First-principles data

DFT-LDA run on NbWO₄ (010) surface in Cmmm, #65, slab thickness = 10.5 Å finished: density of states within about 0.2 eV of the Fermi level = 0.479 states/eV per atom
SevenNet-l3i5 (machine-learned potential) run on YIn₂GaN₄ (010) surface in Cm, #8, slab thickness = 7.1 Å finished: surface energy = 1.01 J/m²
GGA-PBE run on rhombohedral LN (112̄0) surface in R3c, #161, slab thickness = 5.1 Å finished: electron affinity = 3.18 eV [measured: LiNbO3 (R3c): electron affinity 1.5 eV]
r2SCAN+D3(BJ) run on CuSnO₂ in P4mm, #99 finished: lattice constant a = 3.788 Å, lattice constant c = 4.423 Å, density = 5.606 g/cm³, mean distance to the nearest neighbour = 2.003 Å, mean spacing of the layers = 4.423 Å